DFT results

Sc3Al in P63/mmc, Al and Sc on each other's sites, charge: 0 | r2SCAN meta-GGA | total energy change on exchanging the positions of two nearby atoms: 1.49 eV
Ba2MgP2 in Cmc21, Ba and Mg on each other's sites, charge: 0 | r2SCAN+rVV10 | total energy change on exchanging the positions of two nearby atoms: 1.98 eV
CuMgNi4 in F-43m, Cu and Mg on each other's sites, charge: 0 | r2SCAN meta-GGA | total energy change on exchanging the positions of two nearby atoms: 0.16 eV
beta-copper(II) orthovanadate, Cu and V on each other's sites, charge: 0 | r2SCAN meta-GGA | total energy change on exchanging the positions of two nearby atoms: 2.87 eV
CdZnTe2 in P-4m2, Cd and Zn on each other's sites, charge: 0 | r2SCAN+rVV10 | total energy change on exchanging the positions of two nearby atoms: -0.05 eV
PRuSc in P-62m, Ru and Sc on each other's sites, charge: 0 | r2SCAN meta-GGA | total energy change on exchanging the positions of two nearby atoms: 3.15 eV
BiIn3S6 in P2_1/m, Bi and In on each other's sites, charge: 0 | r2SCAN+rVV10 | total energy change on exchanging the positions of two nearby atoms: 0.66 eV
rock-salt scandium monosulphide, S and Sc on each other's sites, charge: 0 | r2SCAN meta-GGA | total energy change on exchanging the positions of two nearby atoms: 9.65 eV